Computed values

Al6NP5 (C222) / SevenNet-0 (machine-learned potential) / wavenumber of the lowest-lying optical phonon at the Brillouin zone centre (negative if imaginary) 130.8 cm⁻¹
ordered Zr₀.₅Hf₀.₅O₂ (P4̄m2), at 3 GPa / GGA-PBE / wavenumber of the lowest-lying optical phonon at the Brillouin zone centre (negative if imaginary) 78.53 cm⁻¹
Al₃P₂As (Imm2) / LDA / wavenumber of the lowest-lying optical phonon at the Brillouin zone centre (negative if imaginary) 107.0 cm⁻¹ / ε_∞ (isotropic average) 8.712
NiSi2 (Fm-3m) / PET-OMat-S (machine-learned potential) / wavenumber of the lowest-lying optical phonon at the Brillouin zone centre (negative if imaginary) 293.0 cm⁻¹
CaNi₂GaSi (I4mm) / PET-OMat-S (machine-learned potential) / wavenumber of the lowest-lying optical phonon at the Brillouin zone centre (negative if imaginary) 108.0 cm⁻¹
purple plague (AuAl₂) (Fm3̄m), +1.6% uniaxial strain along [001], other dimensions held / PET-OMat-S (machine-learned potential) / wavenumber of the lowest-lying optical phonon at the Brillouin zone centre (negative if imaginary) 192.2 cm⁻¹
ordered In₀.₅Al₁.₅O₃ (R3) / GGA-PBEsol / wavenumber of the lowest-lying optical phonon at the Brillouin zone centre (negative if imaginary) 175.9 cm⁻¹ / ε_∞ (isotropic average) 3.701 / direction-averaged n(0) 1.924 / n_e − n_o -0.029
γ-titanium monohydride (P4₂/mmc), +2.4% biaxial strain in the (001) plane, other dimensions held / MACE-MPA-0 (machine-learned potential) / wavenumber of the lowest-lying optical phonon at the Brillouin zone centre (negative if imaginary) 155.3 cm⁻¹